First-principles data

## Pt$_{4}$Pd$_{3}$W (I4/mmm)
r²SCAN results
unscreened plasma energy of free electrons: 4.06 eV
least unscreened plasma energy over polarisations: 3.69 eV
plasmonic quality −ε1/ε2 at 633 nm: 0.48
sunlight absorbed by an opaque piece: 30 %
daylight through a 10 nm film: 16 %
width of hyperbolic range: 0.00 eV

## NbLaPO (P4/nmm)
r²SCAN results
unscreened plasma energy of free electrons: 3.14 eV
least unscreened plasma energy over polarisations: 0.59 eV
lowest plasmon: 15.36 eV
sunlight absorbed by an opaque piece: 62 %
daylight through a 10 nm film: 39 %
width of hyperbolic range: 0.48 eV

## Ba2GaSi (Amm2)
r²SCAN results
unscreened plasma energy of free electrons: 1.93 eV
least unscreened plasma energy over polarisations: 0.95 eV
lowest plasmon: 9.97 eV
sunlight absorbed by an opaque piece: 58 %
daylight through a 10 nm film: 33 %
width of hyperbolic range: 0.05 eV

## Co$_{2}$Sb$_{3}$Te (Pm)
r²SCAN results
unscreened plasma energy of free electrons: 2.90 eV
least unscreened plasma energy over polarisations: 2.04 eV
lowest plasmon: 18.15 eV
sunlight absorbed by an opaque piece: 49 %
daylight through a 10 nm film: 17 %
width of hyperbolic range: 0.00 eV

## Ti$_{4}$Sb$_{2}$AsP (P$\bar{3}$m1)
r²SCAN results
unscreened plasma energy of free electrons: 2.14 eV
least unscreened plasma energy over polarisations: 1.79 eV
lowest plasmon: 18.67 eV
sunlight absorbed by an opaque piece: 48 %
daylight through a 10 nm film: 27 %
width of hyperbolic range: 0.00 eV

## Ga$_{2}$InRh$_{5}$Ca$_{2}$ (P4/mbm)
r²SCAN results
unscreened plasma energy of free electrons: 3.11 eV
least unscreened plasma energy over polarisations: 2.91 eV
lowest plasmon: 12.28 eV
plasmonic quality −ε1/ε2 at 633 nm: 0.16
sunlight absorbed by an opaque piece: 44 %
daylight through a 10 nm film: 32 %

## AlAgTi$_{2}$ (P4/mmm)
r²SCAN results
unscreened plasma energy of free electrons: 3.85 eV
least unscreened plasma energy over polarisations: 2.12 eV
lowest plasmon: 13.70 eV
sunlight absorbed by an opaque piece: 42 %
daylight through a 10 nm film: 23 %
width of hyperbolic range: 0.00 eV

## Rh$_{3}$HfGe$_{2}$ (P6$_{3}$/mmc)
r²SCAN results
unscreened plasma energy of free electrons: 3.95 eV
least unscreened plasma energy over polarisations: 2.23 eV
lowest plasmon: 20.86 eV
sunlight absorbed by an opaque piece: 48 %
daylight through a 10 nm film: 28 %
width of hyperbolic range: 0.00 eV

## MnMgY$_{2}$C (P4/mmm)
r²SCAN results
unscreened plasma energy of free electrons: 2.15 eV
least unscreened plasma energy over polarisations: 1.95 eV
lowest plasmon: 13.64 eV
sunlight absorbed by an opaque piece: 50 %
daylight through a 10 nm film: 35 %
width of hyperbolic range: 0.00 eV

## AlPt$_{4}$La$_{2}$Si$_{3}$ (P$\bar{4}$m2)
r²SCAN results
unscreened plasma energy of free electrons: 4.31 eV
least unscreened plasma energy over polarisations: 2.20 eV
lowest plasmon: 15.62 eV
plasmonic quality −ε1/ε2 at 633 nm: 0.25
sunlight absorbed by an opaque piece: 42 %
daylight through a 10 nm film: 42 %

## Al$_{4}$Nb$_{2}$Ca (I4/mmm)
r²SCAN results
unscreened plasma energy of free electrons: 4.50 eV
least unscreened plasma energy over polarisations: 4.02 eV
lowest plasmon: 16.18 eV
sunlight absorbed by an opaque piece: 43 %
daylight through a 10 nm film: 28 %
width of hyperbolic range: 0.00 eV

## GaCu$_{2}$Pt$_{8}$ (C2/m)
r²SCAN results
unscreened plasma energy of free electrons: 3.34 eV
least unscreened plasma energy over polarisations: 3.20 eV
plasmonic quality −ε1/ε2 at 633 nm: 0.51
sunlight absorbed by an opaque piece: 31 %
daylight through a 10 nm film: 16 %
width of hyperbolic range: 0.00 eV

## SrAu3Ga5 (Cmcm)
r²SCAN results
unscreened plasma energy of free electrons: 4.18 eV
least unscreened plasma energy over polarisations: 3.70 eV
lowest plasmon: 12.95 eV
plasmonic quality −ε1/ε2 at 633 nm: 0.42
sunlight absorbed by an opaque piece: 32 %
daylight through a 10 nm film: 17 %

## Ta6FeGa2 (P-62m)
r²SCAN results
unscreened plasma energy of free electrons: 3.75 eV
least unscreened plasma energy over polarisations: 2.07 eV
lowest plasmon: 20.58 eV
sunlight absorbed by an opaque piece: 42 %
daylight through a 10 nm film: 20 %
width of hyperbolic range: 0.00 eV

## ZnMnBaP (P4/nmm)
r²SCAN+rVV10 results
unscreened plasma energy of free electrons: 2.51 eV
least unscreened plasma energy over polarisations: 1.24 eV
lowest plasmon: 11.09 eV
sunlight absorbed by an opaque piece: 51 %
daylight through a 10 nm film: 46 %
width of hyperbolic range: 0.00 eV

## Zn$_{5}$Ni$_{2}$Ca (Immm)
r²SCAN results
unscreened plasma energy of free electrons: 5.58 eV
least unscreened plasma energy over polarisations: 5.35 eV
lowest plasmon: 11.47 eV
plasmonic quality −ε1/ε2 at 633 nm: 0.95
sunlight absorbed by an opaque piece: 27 %
daylight through a 10 nm film: 31 %